Within HSE06+D3(BJ), PtSe<sub>6</sub>SnTi (#156) (+3.6% isotropic strain within the (0001) plane) is found to have a density of states within about 0.2 eV of the Fermi level of 0.134 states/eV per atom, an energy relative to the unstrained cell of 26.48 meV/atom and a mean in-plane stress, positive in tension of 5.218 GPa.

AuSSrTe<sub>2</sub>Y (#63) (at the lattice parameters of SrLaAuSTe<sub>2</sub>) was studied in r2SCAN (remark: doubtful), where its mean electronic relative permittivity equals 8.138 and its long-wavelength refractive index (mean over directions) equals 2.853.